DFT results

crystal  system  functional  single-atom (Einstein) wavenumber (stiffest axis, with all other atoms held, 64-site cell, one k-point) [cm-1]
c-Si  Mg at an interstitial site (Mgᵢ), charge +2, Td symmetry, atom: the defect's Mg, with 10 Si as neighbours  RPBE at r2SCAN's lattice  316